Calculated properties

AlNiCoNb (F-43m)
functional: DFT-LDA
remark: doubtful
largest local magnetic moment (spin contribution): 0.000 Bohr magnetons